Calculated properties

monoclinic InMoO₄F (#12), under uniaxial strain of -3% in the [001] direction by r2SCAN+rVV10 (remark: doubtful: it relaxed to a cell whose proportions differ from the given one's by over 8%) => atomic volume 16 A^3/atom
Fr2AgCl5 (P4/mmm) by GGA-PBEsol => density of states N(E) averaged over approximately EF ± 0.2 eV 0.492 states/eV per atom, Hill shear modulus 6.86 GPa, isotropic Young's modulus in the Voigt–Reuss–Hill (VRH) scheme 17.19 GPa, elastic constant C11 19.26 GPa, elastic constant C12 3.43 GPa, elastic constant C13 8.93 GPa